Calculated properties

crystal, system, method, remark, result
third intermediate in the aqueous oxidation of the Ge-Si bond of Ge(OH)3-SiH3 (a cluster model of SiGe) by peracetic acid, "3 further explicit waters, etchant at 1 mol/L, multistep oxidation; at this point: with the bond broken and nothing in its place", B3LYP-D4/C-PCM, -, Ge-Si bond distance (bond to the leaving group) 4.433 angstrom
the aqueous cleavage of the Si-N bond of Si(NHSiH3)2F-NHSiH3 (a cluster model of silicon nitride) by HO2⁻ (keeping its O-O bond), "3 further explicit waters, etchant at 1 mol/L, associative path", PBE0-D3(BJ)/SMD//B3LYP-D4, this method missed its lab check; ωB97M-V's Si-N barriers are far below those from measured etch rates, largest free energy barrier at 25 °C measured from the reactants or any preceding minimum 36.9 kJ mol⁻¹; base-10 logarithm of the per-bond Eyring rate in s⁻¹ at 25 °C and an etchant concentration of 1 mol L⁻¹ 6.3